NiAl [Pm-3m], slip on (110) with slip vector [001], under 3% tensile strain along the plane's normal, counting the work against that constant stress; LDA on r²SCAN geometries (remark: not checked against measurements); unstable stacking fault energy γ_usf with in-plane relaxation also allowed 641 mJ/m²
gas-phase DEA reaction WOF2 + e⁻ → WOF + F⁻; r²SCAN-D4//ωB97X-D3(BJ) (remark: not checked against measurements); thermochemical threshold Eth(0 K) 2.82 eV